Computed values

* hydroxylated α-quartz SiO2(0001) with 9.7 geminal silanols per nm², 1.44 nm² surface cell: HSE06//r²SCAN+rVV10 HOMO level of the slab relative to vacuum -9.29 eV, E_CBM − E_vac of the slab -1.64 eV
* initially bare Ge(100), with buckled dimers (p(2×2)), after adsorbing 4.7 HCl per nm², 1.28 nm² cell: HSE06//r²SCAN+rVV10 (remark: a rebuilt layer, which a real surface needn't reach; r2SCAN+rVV10 missed its lab check on level shifts) HOMO level of the slab relative to vacuum -6.28 eV, E_CBM − E_vac of the slab -4.43 eV